Simulation summary

rev-vdW-DF2 predicts that SiI4 adsorbed on Ni-terminated δ-Ni2Si(100) (axes b < a < c) (remark: some starts fell apart, so it may be short-lived) has a minimum adsorbate–surface I–Ni distance of 2.50 Å and a maximum I–Si bond distance in the adsorbate of 2.56 Å.